First-principles data

Ti3Mg2Bi4PbO15 (P1) by MPB, on r²SCAN with the gap of HSE06 => minimum pitch between two waveguides at 450 nm 586 nm
AlBe2PSe2 (P63mc) by MPB, on r²SCAN with the gap of HSE06 => minimum pitch between two waveguides at 450 nm 469 nm
TaSbO4 (C2/c) by MPB, on r²SCAN with the gap of HSE06 => minimum pitch between two waveguides at 450 nm 520 nm